tetragonal Ba₂ZrTiO₆ (P4mm), superlattice, 1/1 stacking | hybrid DFT (HSE06) | volume 14 Å³ per atom
monoclinic CaZnP (C2/m) | DFT (PBEsol) | bulk modulus 63 GPa
Ta4W2TiAl (P4/mmm), 1 + 1 superlattice | DFT (r2SCAN) | formation energy -0.1 eV per atom
tetragonal SrCdBiH (P4/nmm) | rev-vdW-DF2 | onset of strong absorption (10 per μm) 1.479 eV | reflectance at 589 nm 49.35 % | extinction coefficient at 589 nm 2.029 | refractive index at 193 nm 0.750 | extinction coefficient at 193 nm 1.657
monoclinic VWIr₄ (P2/m), superlattice, 1/1 stacking | DFT (r2SCAN) | formation energy -0.3 eV per atom
Mg2C (Fm-3m) | DFT (PBEsol) | volume 13 Å³ per atom
trigonal CuNi (P3̄m1), superlattice, 2/2 stacking | PBEsol+SOC | density of states within about 0.4 eV of the Fermi level 1.134 states/eV per atom | largest spin moment on one atom 0.375 μB | largest orbital moment on one atom, in size 0.032 μB
monoclinic MnFe₃PdNi (Pm) | PET-OMat-S (machine-learned potential) | shear modulus (Hill average) 77.93 GPa | Young's modulus (Hill average) 196.6 GPa | Poisson's ratio (Hill average) 0.261 | longitudinal speed of sound in a polycrystal 5.213 km/s | transverse speed of sound in a polycrystal 2.964 km/s | elastic Debye temperature 427.4 K
orthorhombic TiNbMoCu (Pmmm), superlattice, 1/1 stacking | DFT (r2SCAN) | volume 15 Å³ per atom
monoclinic Ti₆GeSb (C2/m), superlattice, 2/2 stacking | OFR2 (remark: doubtful: it includes the strain energy of another functional's geometry) | formation energy -0.4 eV per atom
trigonal Co₂PdNi₃ (P3m1) | DFT (PBEsol) | density 9.867 g/cm³ | mean distance to the nearest neighbour 2.454 Å | lattice constant a 2.524 Å | lattice constant c 12.21 Å | mean distance from Pd to its 12 nearest neighbours 2.571 Å
rutile NbO₂ | DFT (r2SCAN) | density 5.872 g/cm³ | mean distance to the nearest neighbour 2.007 Å | lattice constant a 4.936 Å | lattice constant c 2.899 Å | mean distance from Nb to its 6 nearest neighbours 2.052 Å [measured: density 5.9 g/cm³ (rutile type), a = 4.84, c = 2.99 Å (rutile type, powder)]